With r2SCAN+U, we obtain for Sr4NiO5 (Pmmn) a formation energy from the elements of -2.7 eV/atom.